Computed values

crystal, system, method, remark, ΔE_rxn per atom removed (overall reaction) [eV]
(100) face of β-ZrF₄, "reaction Zr* + 4 F* + 4 Sn(acac)2(g) → Zr vacancy + Zr(acac)4(g) + 4 SnF(acac)(g) at a top Zr atom (originally bonded to 6 F), simulation cell with a 1.54 nm² cross-section parallel to the surface", r2SCAN+rVV10, this method missed its lab check on which materials etch, 2.61